Simulation summary

crystal; symmetry; theory; remark; energy of mixing from InAlS2Se and GaAlS2Se in the Cmc21 structure [meV/atom]
InGaAl2S4Se2; Cm; MS1; doubtful: it includes the strain energy of another functional's geometry; 7.142